DFT results

Task: estimate the LDA result for Mo4SSe7 (space group #156) ((0001) plane strained biaxially by +1%, remaining dimensions unchanged).
Answer: hole mass (harmonic mean over directions) 0.955 m_e

Task: estimate the r2SCAN+D3(BJ) result for Mo2Se3Te (space group #44) (biaxial ε_∥ = -1.5%, (010) plane) (remark: doubtful).
Answer: hole mass (harmonic mean over directions) 0.897 m_e

Q: What does rVV10 give for MoWTe4 (space group #12) (-1% [010] uniaxial strain) (remark: doubtful)?
A: The hole mass (harmonic mean over directions) is 1.504 m_e.

Task: estimate the PBE+D3(BJ) result for rhombohedral LAO ((11-20) plane strained biaxially by +3%, remaining dimensions unchanged).
Answer: hole mass (harmonic mean over directions) 1.374 m_e

Q: What does optB88-vdW give for wurtzite magnesium telluride (biaxial ε_∥ = +0.75%, (0001) plane)?
A: The hole mass (harmonic mean over directions) is 0.462 m_e, the energy relative to the unstrained cell is 0.818 meV/atom and the mean in-plane stress, positive in tension is 0.469 GPa.

Q: What does PBEsol give for Li2NbBiO6 (space group #146) (biaxial ε_∥ = +4.5%, (0001) plane) (remark: doubtful)?
A: The hole mass (harmonic mean over directions) is 3.108 m_e.

Q: What does LDA give for NaCuS (space group #129) (biaxial ε_∥ = +1%, (001) plane)?
A: The hole mass (harmonic mean over directions) is 0.303 m_e, the energy relative to the unstrained cell is 0.943 meV/atom and the mean in-plane stress, positive in tension is 1.057 GPa.

Task: estimate the PBEsol result for Y2TaNbO8 (space group #5) (-0.75% [001] uniaxial strain).
Answer: hole mass (harmonic mean over directions) 1.828 m_e, energy relative to the unstrained cell 0.542 meV/atom and uniaxial stress, positive in tension -1.886 GPa

Task: estimate the PBEsol result for LiCO2 (space group #14).
Answer: hole mass (harmonic mean over directions) 1.756 m_e

Q: What does PBE give for a sheet of InSe?
A: The hole mass (harmonic mean over directions) is 3.425 m_e.

Task: estimate the r2SCAN result for K2CdZnP2 (space group #187).
Answer: hole mass (harmonic mean over directions) 0.187 m_e, shear modulus (Hill average) 24.84 GPa, Young's modulus (Hill average) 60.78 GPa, elastic constant C11 108.2 GPa and elastic constant C12 38.35 GPa

Task: estimate the LDA result for Ge4SSe3 (space group Pm) (at 4 GPa) (remark: doubtful: the gap is so narrow that the bands may be inverted).
Answer: hole mass (harmonic mean over directions) 0.378 m_e

Task: estimate the r2SCAN result for pseudobrookite magnesium dititanate ((100) plane strained biaxially by +2%, remaining dimensions unchanged) (remark: doubtful).
Answer: hole mass (harmonic mean over directions) 1.152 m_e

Q: What does PBEsol give for a freestanding sheet of AgBiCl4 (remark: doubtful)?
A: The hole mass (harmonic mean over directions) is 1.338 m_e.

Task: estimate the GLLB-SC result for Li2TaNbO6 (space group #146) (biaxial ε_∥ = -2%, (0001) plane).
Answer: hole mass (harmonic mean over directions) 2.176 m_e

Q: What does r2SCAN give for cubic caesium antimonide?
A: The hole mass (harmonic mean over directions) is 0.823 m_e.

Task: estimate the PBE result for Pb2ZrSnO6 (space group #123).
Answer: hole mass (harmonic mean over directions) 1.665 m_e

Q: What does PBEsol give for YInGa2O6 (space group P-3m1) (-1.5% biaxial strain in the (0001) plane)?
A: The hole mass (harmonic mean over directions) is 1.937 m_e, the energy relative to the unstrained cell is 4.469 meV/atom and the mean in-plane stress, positive in tension is -3.916 GPa.

Q: What does PBEsol give for ZnTlGaO4 (space group #160) (at a pressure of 1.5 GPa) (remark: doubtful)?
A: The hole mass (harmonic mean over directions) is 0.601 m_e.

Task: estimate the PBEsol+U result for SnSiO4 (space group P-3m1).
Answer: hole mass (harmonic mean over directions) 2.096 m_e

Q: What does PBE give for GeHf2O6 (space group #5) (biaxial ε_∥ = +2.4%, (100) plane) (remark: doubtful)?
A: The hole mass (harmonic mean over directions) is 2.774 m_e.

Task: estimate the PBE+D3(BJ) result for rock-salt CsCl (space group Fm-3m) (remark: doubtful).
Answer: hole mass (harmonic mean over directions) 2.028 m_e

Task: estimate the GLLB-SC result for α-quartz SiO2 (space group P3221) (at 3 GPa) (remark: doubtful).
Answer: hole mass (harmonic mean over directions) 3.197 m_e

Task: estimate the PBE result for ScBiO2Se (space group #107).
Answer: hole mass (harmonic mean over directions) 0.464 m_e

Q: What does PBEsol give for SrCaPbTiO6 (space group #82) ((001) plane strained biaxially by -2.25%, remaining dimensions unchanged) (remark: doubtful)?
A: The hole mass (harmonic mean over directions) is 3.646 m_e.

Task: estimate the GLLB-SC result for RbLiTa2O6 (space group R32) (at 5 GPa).
Answer: hole mass (harmonic mean over directions) 2.105 m_e

Task: estimate the PBE result for Sr2HfTiO6 (space group #123) (remark: doubtful).
Answer: hole mass (harmonic mean over directions) 1.395 m_e

Task: estimate the LDA result for TiHfO4 (space group #65) (biaxial ε_∥ = -1.6%, (001) plane).
Answer: hole mass (harmonic mean over directions) 1.807 m_e, energy relative to the unstrained cell 7.800 meV/atom and mean in-plane stress, positive in tension -6.802 GPa

Q: What does RPBE give for Ba2ZrPbO6 (space group #123)?
A: The hole mass (harmonic mean over directions) is 1.299 m_e.

Q: What does LAK give for HfSi3C4 (space group #156) (at a pressure of 15 GPa)?
A: The hole mass (harmonic mean over directions) is 2.468 m_e.

Q: What does r2SCAN give for calcium zirconium oxide (space group #8) (biaxial ε_∥ = -0.8%, (010) plane) (remark: doubtful)?
A: The hole mass (harmonic mean over directions) is 2.895 m_e.

Task: estimate the PBE result for magnesium metasilicate (space group #161).
Answer: hole mass (harmonic mean over directions) 1.825 m_e, shear modulus (Hill average) 137.6 GPa, Young's modulus (Hill average) 339.8 GPa, elastic constant C11 445.7 GPa and elastic constant C12 148.1 GPa
Experimentally, MgSiO3 (Ca-poor pyroxene) has a shear modulus of 76 GPa. Experimentally, MgSiO3 (phase not stated) has a Young's modulus of 90 GPa (ceramic).